Q: What does DFT (r2SCAN) give for a neutral vacancy on the Ni sublattice (V$_{Ni}$) in Sr$_2$FeNiO$_6$ [Fm-3m] (40-atom supercell, referenced to the pure elements)?
A: The formation energy is 5.64 eV.

Q: What does DFT-PBEsol give for a neutral Hf vacancy in Hf4CuGa [P4/mcc] (24-atom cell, from the pure elements)?
A: The formation energy is 2.90 eV.

Task: estimate the r2SCAN-L result for a neutral Al vacancy (site 1 of 8) in TiW2MoAl12 [Pmm2] (32-atom cell, from the pure elements) (remark: doubtful: it includes the strain energy of another functional's geometry).
Answer: formation energy 0.29 eV

Task: estimate the optB88-vdW result for a neutral vacancy on the C sublattice (V$_{C}$) (site 5 of 7) in GeSi$_7$C$_7$Sn [Cm] (48-atom supercell, referenced to the pure elements) (remark: doubtful: it includes the strain energy of another functional's geometry).
Answer: formation energy 1.31 eV

Q: What does PET-OMAD-S (machine-learned potential) give for a neutral Nb antisite on the In site (Nb$_{In}$) in Nb$_2$Ru$_3$In [P4/mmm] (24-atom supercell, referenced to the pure elements)?
A: The formation energy is 0.46 eV.

Q: What does hybrid DFT (HSE06) give for a neutral vacancy on the Ge sublattice (V$_{Ge}$) (site 1 of 4) in Ba$_3$Ir$_4$Ge$_{16}$ [Fmmm] (46-atom supercell, referenced to the pure elements) (remark: doubtful: it includes the strain energy of another functional's geometry)?
A: The formation energy is 0.55 eV.

Q: What does SCAN+rVV10 give for a neutral O interstitial in YAu2Al2 [I4/mmm] (25-atom cell, from the pure elements) (remark: doubtful: it includes the strain energy of another functional's geometry)?
A: The formation energy is -2.65 eV.

Task: estimate the SG4 result for a neutral In antisite on the Sr site (In$_{Sr}$) in Sr$_2$Mg$_5$In$_3$ [P-4m2] (30-atom supercell, referenced to the pure elements) (remark: doubtful: it includes the strain energy of another functional's geometry).
Answer: formation energy 1.63 eV

Q: What does DFT (r2SCAN) give for a neutral vacancy on the Al sublattice (V$_{Al}$) (next to 6 Al, 2 Cu and 2 Pt) in Pt$_3$Cu$_2$Al$_{10}$ [I4/mmm] (30-atom supercell, referenced to the pure elements)?
A: The formation energy is 2.39 eV.

Task: estimate the hybrid DFT (HSE06) result for a neutral O vacancy in K3WO3F3 [R3] (30-atom cell, from the pure elements) (remark: doubtful: it includes the strain energy of another functional's geometry).
Answer: formation energy 5.16 eV

Task: estimate the WC result for a neutral O interstitial defect (O$_{i}$) in Ag$_5$InF$_8$ [I-4] (28-atom supercell, referenced to the pure elements) (remark: doubtful: it includes the strain energy of another functional's geometry).
Answer: formation energy 1.65 eV

Task: estimate the DFT-PBEsol result for a neutral vacancy on the F sublattice (V$_{F}$) in trigonal K$_2$GeF$_6$ (27-atom supercell, referenced to the pure elements).
Answer: formation energy 4.93 eV

Q: What does DFT (r2SCAN) give for a neutral B interstitial in Hf5Te8 [C2/m] (26-atom cell, Hf-rich)?
A: The formation energy is 2.29 eV.

Task: estimate the MACE-MPA-0 (machine-learned potential) result for a neutral vacancy on the Ba sublattice (V$_{Ba}$) in BaRh$_2$P$_2$ [I4/mmm] (25-atom supercell, referenced to the pure elements).
Answer: formation energy 2.64 eV

Task: estimate the rVV10 result for a neutral Nb-on-Mo antisite (next to 3 S and 3 Se) in Nb2Mo3S7Se3 [Cm] (45-atom cell, from the pure elements).
Answer: formation energy -0.60 eV

Task: estimate the DFT (r2SCAN) result for a neutral vacancy on the B sublattice (V$_{B}$) (site 4 of 4) in B$_6$N$_5$P [Pmm2] (48-atom supercell, referenced to the pure elements).
Answer: formation energy -0.34 eV

Q: What does SevenNet-0 (machine-learned potential) give for a neutral vacancy on the F sublattice (V$_{F}$) in Cs$_2$NaAlF$_6$ [Fm-3m] (40-atom supercell, referenced to the pure elements)?
A: The formation energy is 4.15 eV.

Task: estimate the DFT-PBEsol result for a neutral N interstitial defect (N$_{i}$) in Pt$_5$TlP [P4/mmm] (28-atom supercell, referenced to the pure elements).
Answer: formation energy 2.68 eV

Q: What does DFT-PBEsol give for neutral interstitial Pt (Pt$_{i}$) in Y$_8$Pt$_3$PSe$_4$ [R-3m] (32-atom supercell, referenced to the pure elements)?
A: The formation energy is 0.62 eV.

Task: estimate the PET-OMat-S (machine-learned potential) result for a neutral H interstitial defect (H$_{i}$) in FeCo$_6$Ge [P-6m2] (24-atom supercell, referenced to the pure elements).
Answer: formation energy -0.06 eV

Q: What does OFR2 give for a neutral Zr antisite on the Ir site (Zr$_{Ir}$) in Zr$_4$IrGa [P4/mcc] (24-atom supercell, referenced to the pure elements) (remark: doubtful: it includes the strain energy of another functional's geometry)?
A: The formation energy is 3.03 eV.

Task: estimate the DFT (r2SCAN) result for a neutral Sb antisite on the In site (Sb$_{In}$) (site 2 of 2) in InAl$_2$Sb$_3$ [Pm] (48-atom supercell, referenced to the pure elements).
Answer: formation energy 1.80 eV

Q: What does DFT (r2SCAN) give for a neutral Sn-on-Zn antisite in La5Zn2Sn [I4/mcm] (32-atom cell, from the pure elements)?
A: The formation energy is -1.45 eV.

Task: estimate the r2SCAN+rVV10 result for neutral interstitial Ge (Ge$_{i}$) in SnGe$_{11}$ [Pmm2] (Ge-rich case, periodic cell with 24 atoms) (remark: doubtful: it includes the strain energy of another functional's geometry).
Answer: formation energy 3.81 eV

Task: estimate the HSE06+D3(BJ) result for a neutral vacancy on the Pt sublattice (V$_{Pt}$) (site 5 of 5) in Pt$_5$SSe$_8$Te [P3m1] (45-atom supercell, referenced to the pure elements) (remark: doubtful: it includes the strain energy of another functional's geometry).
Answer: formation energy 3.54 eV

Q: What does DFT (r2SCAN) give for neutral V_{Cl} in InAgFr₂Cl₆ [Fm3̄m, cubic] (40-atom cell, from the pure elements)?
A: The formation energy is 2.95 eV.

Task: estimate the PET-OMat-S+D3(BJ) (machine-learned potential) result for a neutral S antisite on the Hg site (S$_{Hg}$) in BeCdHgS$_3$ [P3m1] (24-atom supercell, referenced to the pure elements).
Answer: formation energy 2.15 eV

Task: estimate the r2SCAN+rVV10 result for a neutral vacancy on the Co sublattice (V$_{Co}$) in Co$_2$AuSe$_4$ [I4$_1$/amd] (28-atom supercell, referenced to the pure elements).
Answer: formation energy 2.44 eV

Q: What does DFT-PBEsol give for a neutral La antisite on the Pd site (La$_{Pd}$) in LaPd$_2$O$_4$ [I4$_1$/a] (28-atom supercell, referenced to the pure elements)?
A: The formation energy is -5.73 eV.

Q: What does mBEEF give for a neutral vacancy on the Pb sublattice (V$_{Pb}$) (next to 1 S, 2 Se and 2 Te) in Pb$_6$S$_4$SeTe [Cm] (36-atom supercell, referenced to the pure elements) (remark: doubtful: it includes the strain energy of another functional's geometry)?
A: The formation energy is 1.56 eV.

Q: What does PET-MAD-S 1.6 (machine-learned potential) give for a neutral vacancy on the B sublattice (V$_{B}$) in In$_2$BPAs$_2$ [Imm2] (30-atom supercell, referenced to the pure elements)?
A: The formation energy is -0.28 eV.

Task: estimate the hybrid DFT (HSE06) result for a neutral vacancy on the Nb sublattice (V$_{Nb}$) (site 1 of 2) in K$_3$TaNb$_2$O$_9$ [Pm] (30-atom supercell, referenced to the pure elements) (remark: doubtful: it includes the strain energy of another functional's geometry).
Answer: formation energy 19.29 eV